First-principles data

Bi2ScSe4Cl in C2/m
functional: r²SCAN+rVV10
density: 6.55 g/cm³
energy above competing phases: 51 meV/atom
cohesive energy: 3.73 eV/atom

ThMg3 in P63/mmc
functional: DFT-r2SCAN
density: 4.90 g/cm³
energy above competing phases: 41 meV/atom
cohesive energy: 2.73 eV/atom
states at Fermi level: 0.59 per eV per atom

Ni11NbO8(BO3)4 in Pmc21
functional: r²SCAN+U
density: 5.38 g/cm³
energy above competing phases: 9 meV/atom

Li5AlO4 in Pbca
functional: DFT-r2SCAN
density: 2.28 g/cm³
energy above competing phases: -19 meV/atom
cohesive energy: 4.67 eV/atom
experimental value: Li5AlO4 (phase not stated): density 2.22 g/cm³